Simulation summary

With r2SCAN meta-GGA, we obtain for Ti4Sn2C3 (P-3m1, #164) a volumetric mass density of 6.25 g/cc, an atomisation energy per atom of 6.08 eV atom⁻¹ and a density of states at the Fermi level of 0.277 per eV per atom.
With r2SCAN meta-GGA, we obtain for YAl3C3 (P63/mmc) a formation energy from the elements of -0.4 eV atom⁻¹.
With VASP (PBEsol with hybrid band edges), we obtain for 10^17.9 cm⁻³ P-doped ZnTe from growth at 1000 °C and anion share 0.3 a log10 of the hole concentration in cm⁻³ of 17.79, a thermal ionisation energy of the acceptor of 0.0447 eV and a supersaturation (μ − μ_sat) of -0.716 eV.
With r2SCAN+rVV10, we obtain for GaGe14VO32 (Cm) a total magnetic moment per atom of 0.0 μ_B/atom.
Calculations on antiperovskite La3InO (Pm-3m, #221) with r2SCAN+rVV10 yield a volumetric mass density of 7.01 g/cc, an E_compound − E_competing phases of -75 meV per atom, an atomisation energy per atom of 5.26 eV atom⁻¹ and a density of states at the Fermi level of 0.52 per eV per atom.
With r2SCAN meta-GGA, we obtain for Li6SnGe2O9 (Cmc21, #36) a total magnetic moment per atom of 0.0 μ_B/atom.
Calculations on InP: InP with 1 Mg, 1 P and 1 Zn added, and 2 In removed, in charge state −1, structure ef63aa with our DFT code (PBEsol) yield an energy change from the start of 0.45 eV.
With HSE06 hybrid DFT, we obtain for CuScSe2 (C2/m, #12) a calculated smallest direct gap of 1.60 eV.